First-principles data

In2Cu2NiAuHf2 (P-4m2) was studied in HSE12s+SOC, where its computed band gap equals 0.0 eV. Within WC, Ba2Mg5Si3 (P4mm) is found to have an energy of formation of -0.3 eV/atom. Within r²SCAN+D3(BJ), C14H10 (P21) (at 3 GPa) is found to have a longest distance from H to its first shell of neighbours of 1.083 Å and a change in volume of -14.35 %. Within r²SCAN+D3(BJ)-ATM, Ir7Ge3Si (P-6m2) is found to have a volume of 15 Å³/atom.